formula; symmetry; method; shear modulus [GPa]; Young's modulus [GPa]
tetragonal Li₂BaSnS₄; I4̄2m, No. 121; r²SCAN+rVV10; 22; 56